Calculated properties

r2SCAN with HSE06 band edges predicts that interstitial O (O<sub>i</sub>) in La<sub>2</sub>MoO<sub>6</sub> [I4<sub>1</sub>/acd] (growth conditions giving the lowest defect formation energy) has a defect formation energy of the +2 charge state for E<sub>F</sub> at the valence band edge of 0.20 eV.

r2SCAN+rVV10 with HSE06 band edges gives substitutional Mn on the In site (Mn<sub>In</sub>) in ordered In<sub>0.5</sub>Al<sub>0.5</sub>Sb [R3m] (growth conditions giving the lowest defect formation energy) (remark: further charges may be stable) a defect formation energy of the -1 charge state for E<sub>F</sub> at the valence band edge of 1.10 eV.

r2SCAN with HSE06 band edges predicts that substitutional Gd on the Y site (Gd<sub>Y</sub>) in Mo<sub>4</sub>O<sub>15</sub>Y<sub>2</sub> [P2<sub>1</sub>/c] (growth conditions giving the lowest defect formation energy) has a defect formation energy of the 0 charge state for E<sub>F</sub> at the valence band edge of 0.07 eV.

r2SCAN with HSE06 band edges gives Y on Ba's site in Ba4La3F17 [P1] (site 1a at 0.43 0.84 0.7, in the growth that favours it most) a defect formation energy of the 0 charge state for E<sub>F</sub> at the valence band edge of 1.26 eV.

r2SCAN with HSE06 band edges predicts that interstitial F (F<sub>i</sub>) in F<sub>4</sub>MoO<sub>2</sub>Rb<sub>2</sub> [Ama2] (growth conditions giving the lowest defect formation energy) has a defect formation energy of the +1 charge state for E<sub>F</sub> at the valence band edge of 0.84 eV.

r2SCAN with HSE06 band edges gives substitutional Cl on the O site (Cl<sub>O</sub>) in tetragonal dysprosium niobate (growth conditions giving the lowest defect formation energy) a defect formation energy of the +1 charge state for E<sub>F</sub> at the valence band edge of -1.74 eV.

r2SCAN with HSE06 band edges predicts that substitutional Gd on the Hg site (Gd<sub>Hg</sub>) in AsFHg<sub>2</sub>O<sub>4</sub> [C2/c] (8f (0.05, 0.25, 0.49), at equilibrium with the competing phases the host would decompose into) (remark: further charges may be stable) has a defect formation energy of the +1 charge state for E<sub>F</sub> at the valence band edge of -0.60 eV and a defect formation energy of the 0 charge state for E<sub>F</sub> at the valence band edge of 1.58 eV.

r2SCAN with HSE06 band edges predicts that substitutional Sm on the Ba site (Sm<sub>Ba</sub>) in scheelite-type barium tungstate (growth conditions giving the lowest defect formation energy) (remark: further charges may be stable) has a defect formation energy of the 0 charge state for E<sub>F</sub> at the valence band edge of 1.14 eV.

r2SCAN+rVV10 with HSE06 band edges predicts that substitutional O on the N site (O<sub>N</sub>) in beta-zirconium nitride bromide (growth conditions giving the lowest defect formation energy) (remark: further charges may be stable) has a defect formation energy of the 0 charge state for E<sub>F</sub> at the valence band edge of 0.05 eV.

r2SCAN with HSE06 band edges gives Ti on Zr's site in Pb3ZrTi2O9 [Pmm2] (in the growth that favours it most) (remark: Its formation energy is below zero at every Fermi level, so either the crystal takes up this defect in bulk, or a competing phase that would limit it isn't listed) a defect formation energy of the 0 charge state for E<sub>F</sub> at the valence band edge of -0.31 eV.

r2SCAN with HSE06 band edges gives substitutional Ge on the B site (Ge<sub>B</sub>) in B<sub>10</sub>H<sub>4</sub>K<sub>4</sub>O<sub>19</sub> [C2/c] (8f site at (0.04, 0.34, 0.83), most favorable growth conditions for the defect) a defect formation energy of the +1 charge state for E<sub>F</sub> at the valence band edge of -1.80 eV.

r2SCAN with HSE06 band edges predicts that substitutional Ni on the Ge site (Ni<sub>Ge</sub>) in Ca<sub>4</sub>GeN<sub>4</sub> [P2<sub>1</sub>/c] (growth conditions giving the lowest defect formation energy) has a defect formation energy of the +2 charge state for E<sub>F</sub> at the valence band edge of 0.45 eV.